Task: estimate the r2SCAN result for La3Pt4Al4 (Immm).
Answer: real part of the dielectric function at 633 nm -2.3 and imaginary part of the relative permittivity at 633 nm 16

Task: estimate the r2SCAN result for YCuOS (Pmmn).
Answer: average Bader volume of Y 13.7 Å^3, average Bader volume of Cu 13.4 Å^3, average Bader volume of O 15.7 Å^3 and average Bader volume of S 25.8 Å^3

Task: estimate the r2SCAN+rVV10 result for C5H8N4O6 (P-1).
Answer: G-modulus 7.5 GPa, E-modulus 20.1 GPa, Poisson's coefficient ν 0.34, density 1.78 g/cm³, bulk modulus −V(∂P/∂V) 16.8 GPa and Ranganathan–Ostoja-Starzewski anisotropy index 9.2

Task: estimate the r2SCAN result for ScNi4Ge2 (P42/mnm).
Answer: hyperbolic bandwidth 0.00 eV and mean ε2 over 800–2500 nm (interband only, no Drude term) 46

Task: estimate the r2SCAN result for Cu2PtGa (Pmmn).
Answer: principal EFG component Vzz at the Cu site -1.42 ×10²¹ V/m², electric field gradient asymmetry η at the copper nucleus 0.75, modulus of the copper nuclear quadrupole coupling e²Qq/h 7.54 MHz, maximum copper nuclear quadrupole resonance (NQR) frequency 4.11 MHz, principal EFG component Vzz at the Ga site 3.02 ×10²¹ V/m² and electric field gradient asymmetry η at the gallium nucleus 0.14

Q: What does r2SCAN give for FeCu6Zn5 (Cmmm)?
A: The number of electrons in occupied 3d states per Fe atom is 6.7, the Fe 3d-band center vs. EF (occupied states) is -3.14 eV, the number of electrons in occupied 3d states per Cu atom is 9.8, the Cu 3d-band center vs. EF (occupied states) is -3.46 eV, the number of electrons in occupied 3d states per Zn atom is 10 and the Zn 3d-band center vs. EF (occupied states) is -7.76 eV.

Task: estimate the r2SCAN result for KMo3Se3 (P63/m).
Answer: N(EF) 0.010 per eV per atom

Task: estimate the r2SCAN result for BaEu2(PO4)2 (R-3m).
Answer: nearest-neighbour bond length d(P–O) 1.54 angstrom, nearest-neighbour bond length d(Eu–O) 2.57 angstrom and nearest-neighbour bond length d(Ba–O) 2.68 angstrom

Q: What does r2SCAN+rVV10 give for NiPdS4 (C2/c)?
A: The G-modulus is 29.9 GPa, the E-modulus is 75.3 GPa, the Poisson's coefficient ν is 0.26, the density is 4.44 g/cm³, the bulk modulus −V(∂P/∂V) is 27.7 GPa and the Ranganathan–Ostoja-Starzewski anisotropy index is 20.

Task: estimate the r2SCAN+U result for Cr3BO6 (Pnma).
Answer: me* (DOS) 17 m0, effective DOS Nc (T = 300 K) 1.8e+21 cm^-3, splitting between the lowest CB and the next like-spin CB 0.00 eV, valence-band hole effective mass 24 m0, valence-band density-of-states effective mass 19 m0 and valence band effective density of states Nv at 300 K 2e+21 cm^-3

Q: What does r2SCAN+rVV10 give for 1T-TiSe2?
A: The volume-normalized absorption cross section of a small nanosphere in water (400–700 nm) is 15 μm²/μm³ and the volume-normalized absorption cross section of a small nanosphere in water (700–1350 nm) is 4.1 μm²/μm³.

Task: estimate the r2SCAN result for La3Zn3Ge2SbO14 (P321).
Answer: modulus of the zinc nuclear quadrupole coupling e²Qq/h 20.5 MHz, maximum zinc nuclear quadrupole resonance (NQR) frequency 6.10 MHz, principal EFG component Vzz at the Ge site -4.24 ×10²¹ V/m², electric field gradient asymmetry η at the germanium nucleus 0.00, modulus of the germanium nuclear quadrupole coupling e²Qq/h 20.1 MHz and maximum germanium nuclear quadrupole resonance (NQR) frequency 3.35 MHz